First-principles data

L12 triiron aluminide (Pm3̄m); revTPSS; net magnetic moment μ: 1.73 Bohr magnetons per atom; vs observed: Fe3Al (Fm-3m): saturation moment per atom 1.3 μB
CuV2O6 (C2); r2SCAN+U (remark: the magnetic order is undecided); net magnetic moment μ: 0.11 Bohr magnetons per atom